When chalcopyrite ZnSnP2 (I-42d) is calculated with hybrid DFT (HSE06), the calculated minimum vertical band gap is 1.700 eV. In experiments on it, the band gap is 1.45 eV (chalcopyrite).